Simulation summary

* Pd4Zn3In in R-3m, No. 166: r2SCAN ε″ (interband, 3 eV) 5.9, ε″ (interband, 5 eV) 6.3
* TaMnRuSi in F-43m, No. 216: r2SCAN ε″ (interband, 3 eV) 21, ε″ (interband, 5 eV) 16
* EuMgPb2 in P4/mmm, No. 123: r2SCAN ε″ (interband, 3 eV) 8.5, ε″ (interband, 5 eV) 6.4
* AuZn6Ga in P-1, No. 2: r2SCAN ε″ (interband, 3 eV) 14, ε″ (interband, 5 eV) 3.3
* Ba2Sn2S5 in C2/m, No. 12: r²SCAN+rVV10 ε″ (interband, 0.5 eV) 0.00, ε″ (interband, 0.75 eV) 0.47, ε″ (interband, 1 eV) 6.6, ε″ (interband, 1.25 eV) 9.3, ε″ (interband, 1.5 eV) 16, ε″ (interband, 2 eV) 5.6
* LaZn4Si3 in P4/mmm: r2SCAN ε″ (interband, 3 eV) 19, ε″ (interband, 5 eV) 7.7
* Zr3IrPt2Al3 in P-62m, No. 189: r2SCAN ε″ (interband, 3 eV) 12, ε″ (interband, 5 eV) 9.6
* Ca5ScZn6 in Cmmm, No. 65: r2SCAN ε″ (interband, 3 eV) 7.9, ε″ (interband, 5 eV) 4.3
* Y2Co3P4 in P-4m2, No. 115: r2SCAN ε″ (interband, 3 eV) 11, ε″ (interband, 5 eV) 8.1
* Mo2Rh5Pt2 in C2/m, No. 12: r2SCAN ε″ (interband, 3 eV) 24, ε″ (interband, 5 eV) 6.6
* LaCu6In6 in Immm, No. 71: r2SCAN ε″ (interband, 0.5 eV) 62, ε″ (interband, 0.75 eV) 44, ε″ (interband, 1 eV) 36, ε″ (interband, 1.25 eV) 32, ε″ (interband, 1.5 eV) 31, ε″ (interband, 2 eV) 30
* ScNiIrSi3 in I4/mmm, No. 139: r2SCAN ε″ (interband, 3 eV) 16, ε″ (interband, 5 eV) 10